compound & space group & system & theory & remark & result & experiment \\
\hline
L12 Pt$_3$Cr & - & - & DFT-HSE06 & - & net magnetic moment μ 0.66 μB per atom & saturation moment per atom 0.545 μB (Cu3Au type, 0 K, ordered state) \\
HgZn3S4 & P-43m & Cl substituting for S, 25% Cl & WC & - & computed largest energy gap near the Fermi level 0.692 eV; computed E$_{gap}$ (HOMO-LUMO) 0.000 eV & - \\
Ga4TeSeS2 & Pm & sheet, 3 layers & mTASK & doubtful & VBM depth below vacuum 4.78 eV & - \\
Sc4RhPt2Pd & R-3m & Ni substituting for Pt, 1 in 8 & DFT-r2SCAN & - & DOS within ~0.4 eV of E$_F$ 0.566 states/eV per atom & - \\
MoScC$_2$ & - & (11-20)-oriented slab, ~8 Å thick, indexed on the ordered crystal's axes, outermost Sc replaced by Lu & DFT-r2SCAN & - & DOS within ~0.2 eV of E$_F$ 0.260 states/eV per atom; spin polarization near the Fermi level 46.27 %; highest spin magnetic moment among all atomic sites 0.576 Bohr magnetons & - \\
Ta2Mo9 & P-1 & - & DFT-PBEsol & doubtful: it relaxed to a cell whose proportions differ from the given one's by over 8% & lowest zone-center optical phonon frequency (negative if imaginary) 110.3 cm⁻¹ & - \\
delafossite CuInO2 & R-3m & S substituting for O, 1 in 14 & DFT-r2SCAN & - & lattice parameter a 3.341 angstrom; unit-cell parameter c 17.59 angstrom; average distance from the dopant site to its nearest neighbor 2.015 angstrom; volume change per atom 3.707 % & - \\
RhTa$_4$ & - & (110)-oriented slab, ~10 Å thick ({310} of the parent cubic lattice) & DFT-r2SCAN & - & computed bandgap energy 0.00 eV & - \\